Within r2SCAN+rVV10, rhombohedral NaLi11P4 (R-3m) is found to have a crystallographic density D_x of 1.72 g cm⁻³, a formation energy with respect to competing phases of 34 meV/atom and a cohesive energy of 2.80 eV/atom.
trigonal MgB2C2N2 (P-3m1) was studied in DFT-r2SCAN, where its crystallographic density D_x equals 3.48 g cm⁻³ and its cohesive energy equals 6.06 eV/atom.
Within DFT-r2SCAN, SrGe3Si4 (P-3m1) is found to have a crystallographic density D_x of 3.83 g cm⁻³ and a density of states at the Fermi level of 0.04 per eV per atom.
Within DFT-PBEsol, rhombohedral Y4SiSe3 (R-3m) is found to have a crystallographic density D_x of 5.49 g cm⁻³, a formation energy with respect to competing phases of 58 meV/atom and a density of states at the Fermi level of 0.31 per eV per atom.
Within DFT-r2SCAN, cubic Sr4Ir6O19 (I23) is found to have a crystallographic density D_x of 7.53 g cm⁻³, a formation energy with respect to competing phases of -16 meV/atom, a cohesive energy of 5.14 eV/atom and a density of states at the Fermi level of 0.20 per eV per atom.
Within DFT-r2SCAN, orthorhombic magnesium silicon arsenide (C222) is found to have a crystallographic density D_x of 3.60 g cm⁻³, a formation energy with respect to competing phases of 37 meV/atom and a cohesive energy of 3.41 eV/atom.
Within r2SCAN+rVV10, CsScSe2 (R-3m) is found to have a crystallographic density D_x of 4.85 g cm⁻³, a formation energy with respect to competing phases of -28 meV/atom and a cohesive energy of 4.46 eV/atom.
Within r2SCAN+rVV10, monoclinic SrGe5(P2Se6)3 (Pc) is found to have a crystallographic density D_x of 4.48 g cm⁻³, a formation energy with respect to competing phases of 51 meV/atom and a cohesive energy of 3.39 eV/atom.
InAl3SbAs3 (R3m) was studied in DFT-r2SCAN, where its crystallographic density D_x equals 4.38 g cm⁻³, its formation energy with respect to competing phases equals 78 meV/atom and its cohesive energy equals 3.49 eV/atom.
Within DFT-r2SCAN, Zn2GaAsS2 (Cmc21) is found to have a crystallographic density D_x of 4.54 g cm⁻³, a formation energy with respect to competing phases of 60 meV/atom and a cohesive energy of 3.17 eV/atom.
LaCdScO4 (Pnma) was studied in DFT-r2SCAN, where its crystallographic density D_x equals 6.43 g cm⁻³, its formation energy with respect to competing phases equals 80 meV/atom and its cohesive energy equals 5.93 eV/atom.
orthorhombic Au5Si3 (Cmmm) was studied in DFT-r2SCAN, where its crystallographic density D_x equals 11.82 g cm⁻³, its formation energy with respect to competing phases equals 71 meV/atom, its cohesive energy equals 3.81 eV/atom and its density of states at the Fermi level equals 0.24 per eV per atom.
rhombohedral Ti3NbB3O13 (R3) was studied in DFT-r2SCAN, where its crystallographic density D_x equals 4.01 g cm⁻³, its formation energy with respect to competing phases equals 101 meV/atom and its cohesive energy equals 6.67 eV/atom.
tetragonal LiNb2Pd (P4/nmm) was studied in DFT-r2SCAN, where its crystallographic density D_x equals 7.50 g cm⁻³, its formation energy with respect to competing phases equals 25 meV/atom and its density of states at the Fermi level equals 0.73 per eV per atom.
monoclinic AcInBiSb (P21/m) was studied in DFT-r2SCAN, where its crystallographic density D_x equals 8.45 g cm⁻³, its formation energy with respect to competing phases equals 39 meV/atom, its cohesive energy equals 3.45 eV/atom and its density of states at the Fermi level equals 0.24 per eV per atom.
La2FeRhO6 (P21/c) was studied in DFT-r2SCAN, where its crystallographic density D_x equals 7.20 g cm⁻³, its formation energy with respect to competing phases equals -8 meV/atom and its cohesive energy equals 6.10 eV/atom.
monoclinic LiMg3B8C8 (P2) was studied in DFT-r2SCAN, where its crystallographic density D_x equals 2.31 g cm⁻³, its cohesive energy equals 6.04 eV/atom and its density of states at the Fermi level equals 0.209 per eV per atom.
hexagonal BaBi (P-62m) was studied in r2SCAN+rVV10, where its crystallographic density D_x equals 6.41 g cm⁻³, its formation energy with respect to competing phases equals 14 meV/atom and its cohesive energy equals 3.48 eV/atom.
When WP (MnP-type, Pnma) is measured, the density is 12.3 g/cm³. WP (P-6m2) was studied in DFT-r2SCAN, where its crystallographic density D_x equals 12.35 g cm⁻³, its formation energy with respect to competing phases equals -90 meV/atom, its cohesive energy equals 6.11 eV/atom and its density of states at the Fermi level equals 0.36 per eV per atom.
Ti3Be4Si4 (Immm) was studied in DFT-r2SCAN, where its crystallographic density D_x equals 3.61 g cm⁻³, its formation energy with respect to competing phases equals 134 meV/atom, its cohesive energy equals 4.71 eV/atom and its density of states at the Fermi level equals 0.46 per eV per atom.
In experiments on Mg3Sb2 (P-3m1), the density is 3.99 g/cm³. monoclinic magnesium antimonide (P2/m) was studied in DFT-r2SCAN, where its crystallographic density D_x equals 3.80 g cm⁻³ and its cohesive energy equals 2.54 eV/atom.
In experiments on MgIn2Te4 (β-Cu2HgI4 type, I-42m), the density is 5.39 g/cm³. Within r2SCAN+rVV10, tetragonal magnesium indium telluride (I-4) is found to have a crystallographic density D_x of 5.15 g cm⁻³, a formation energy with respect to competing phases of -11 meV/atom and a cohesive energy of 3.05 eV/atom.
AlSiTe (R-3m) was studied in r2SCAN+rVV10, where its crystallographic density D_x equals 3.73 g cm⁻³, its formation energy with respect to competing phases equals 0 meV/atom and its cohesive energy equals 3.98 eV/atom.
Within DFT-r2SCAN, cubic InCr2Te4 (Fd-3m) is found to have a crystallographic density D_x of 5.89 g cm⁻³, a formation energy with respect to competing phases of 15 meV/atom, a cohesive energy of 3.09 eV/atom and a density of states at the Fermi level of 0.33 per eV per atom.